Computed values

alpha-Al2O3 in R-3c, Si atom occupying an Al lattice site adjacent to a C atom occupying an Al lattice site, in its lowest form at each charge by HSE (remark: the supercell may bias an open shell's anisotropy; not checked against measurements) => defect level E(+1/0) − Ev, hydrostatic strain with ΔV/V₀ = -1.5% 4.758 eV, defect level E(+1/0) − Ev, hydrostatic strain with ΔV/V₀ = +1.5% 4.712 eV, defect level E(+1/0) − Ev, (001) biaxial strain of -2% 4.878 eV, ε(+1/0) − E_VBM under [100] uniaxial stress at -1% strain 4.759 eV, ε(+1/0) − E_VBM under [100] uniaxial stress at +1% strain 4.674 eV
a-InGaZnO (In:Ga:Zn = 5:1:6), O atom (bonded to 2 In and 2 Zn; 2.94 Å from the defect) at an O vacancy holding one H (charge +1; as H on metal; the missing O was bonded to 2 In and 2 Zn; nearest metals In at 1.8 Å, In at 2.1 Å, Zn at 2.4 Å, Zn at 2.7 Å and Zn at 2.9 Å) by r²SCAN (remark: such values missed their lab check; a learned potential made the glass; includes a lasting rearrangement of the glass) => NQCC C_Q for ¹⁷O -1.91 MHz, asymmetry ηQ of the quadrupole coupling tensor 0.83
amorphous ternary oxide containing gallium and zinc in a mole ratio of 5 to 1, O atom (bonded to 2 Ga and 1 Zn; 3.88 Å from the defect) at an O vacancy with one H 3.9 Å away (charge -1; as H on metal; the missing O was bonded to 2 Ga and 2 Zn; the metals nearest to the vacant site are Ga at 1.4 Å, Ga at 1.7 Å, Ga at 2.1 Å, Ga at 3.0 Å and Ga at 3.6 Å) by HSE06 on r²SCAN geometries (remark: such values missed their lab check; a learned potential made the glass; metals trap two of the electrons; the sign means little, as η is near 1) => NQCC C_Q for ¹⁷O -4.24 MHz
amorphous InGaZnO4 (cooled at 3 K/ps), In atom (neighbours O at 2.09, 2.11, 2.13, 2.18 and 2.23 Å; nearest metal Zn at 2.97 Å; 2.16 Å from the defect) at an O vacancy with one H 2.5 Å away (charge 0; as H on metal; the missing O was bonded to 3 In; the metals nearest to the vacant site are In at 2.1 Å, In at 2.1 Å, In at 2.2 Å, Zn at 2.9 Å and Ga at 3.5 Å) by HSE06 on r²SCAN geometries (remark: not checked against measurements; a learned potential made the glass; it may ionize in a larger cell; this method's Ga and In couplings were 30 to 70% too small in two measured radicals; the isotropic part lacks core polarization; this form is never the stable one in HSE06) => Fermi contact term for ¹¹⁵In 900 MHz, ¹¹⁵In A-tensor principal value (smallest by absolute value) 866 MHz, ¹¹⁵In hyperfine interaction along the principal axis of second-strongest coupling 867 MHz, A_max(¹¹⁵In) (hyperfine principal value of largest magnitude) 967 MHz
the aqueous conversion of [Co(CH2N5)(CH3N5)(OH)(H2O)3]⁺ (octahedral, singlet, ligand bound by 2 ring N, protonated at ring N) to [Co(CH2N5)2(H2O)4]⁺ (octahedral, quintet, ligand bound by 2 ring N), balanced by liquid water; ligand, in any protonation state: 5-aminotetrazolate by ωB97M-V/SMD//B3LYP-D4 with 12 explicit outer waters and a learned potential's vibrations (remark: not checked against measurements; unsure by about 10 kJ/mol) => standard ΔG at 25 °C 17.0 kJ/mol
quartz (SiO2) in P3221, S atom occupying an O lattice site adjacent to a P atom occupying a Si lattice site, charge 0, spin 1/2, about C1 symmetry, nucleus: Si with 4 O at 1.61 to 1.63 Å, 3.09 Å from the atom with the most spin by r²SCAN on HSE06 geometries (remark: this charge is never the stable one; the isotropic part lacks core polarization) => ²⁹Si isotropic hyperfine coupling constant -17.9 MHz, silicon-29 dipolar hyperfine coupling constant (A∥ − A_iso)/2 -1.02 MHz
Si(100)-2×1 saturated with one OH and one H per dimer (OH groups aligned on one side of the row), band of the Si-O stretch of O bonded to Mo and Si (mixed with the Mo-O stretch of O bonded to Mo and Si; one mode per cell) at the reacting site after the step O-H* + MoO2Cl2 → O-MoO2Cl* + HCl, 1.2 nm² cell by r²SCAN+rVV10 (remark: not checked against measurements; the product may have lower forms) => infrared intensity I⊥ (per cell, field perpendicular to the surface plane) 110 km/mol
4H-SiC, W atom occupying a Si lattice site, 4H polytype, quasi-cubic (k) Si site, charge +2 by HSE06 (partly with r²SCAN force constants) + T-matrix (remark: not checked against measurements; the defect's scattering is probably a little low; a charged defect's resonance can depend on the cell's size; from a small supercell, whose images affect the defect strongly) => lowest frequency of resonant phonon scattering, identified from phase shifts, sharp or broad 3.8 THz
Pd2Si in P-62m, Cd atom occupying a Si lattice site, the lowest of the inequivalent sites by r²SCAN (remark: not checked against measurements) => heat of solution of cadmium (references: bulk Cd and bulk Si) 0.97 eV
a single Pt adatom on bare monoclinic ZrO2(-111) by HSE06+D3(BJ)//r²SCAN+rVV10 (remark: the same calculation in r2SCAN+rVV10 missed its lab check on metal adatoms; the adatom is metastable, as it's lower once it enters or rearranges the surface) => adsorption energy relative to the free atom (negative = bound) -3.008 eV
Al2SbAs in P-4m2, Ir on Al's site, an ordered alloy by HSE (remark: spin-orbit coupling matters here, and is left out; less sure for a partly filled d or f shell) => (+1/0) CTL above the VBM 0.28 eV, donor ionization energy (+1/0) 1.06 eV, acceptor ionization energy (0/-1) 1.16 eV, (0/-1) CTL below the CBM 0.18 eV
Ru(0001), with a full layer of H in fcc hollows, F atom (bonded to Ru of the surface; F-surface Ru 2.01 Å) of reacted ClF3 (split into ClF2 (on Ru) and F (on Ru)), coverage 0.99 per nm² by r²SCAN ΔSCF on r²SCAN+rVV10 geometries (remark: not checked against measurements; other products may be lower) => ΔEB(F 1s) + Φ(adsorbate-free surface), relative to the average over 3 F bonded to Cl in gaseous ClF3 -6.26 eV, initial-state part of the F 1s shift (relative to F bonded to Cl in gaseous ClF3, a mean over 3 such atoms, after adding the adsorbate-free surface's work function) -2.97 eV, final-state (screening) part of the F 1s shift (relative to F bonded to Cl in gaseous ClF3, a mean over 3 such atoms, after adding the adsorbate-free surface's work function) -3.29 eV